According to HSE06, antifluorite Li$_{2}$Se ((110) biaxial strain, ε$_{∥}$ = +1.5%, ε$_{⊥}$ = 0) has a calculated band gap of 4.12 eV.